DFT results

CH(ads) on Ir(111) by rev-vdW-DF2 -> d$_{min}$(C–Ir), adsorbate C to surface Ir 2.01 Å, r(C–H) within the adsorbate 1.10 Å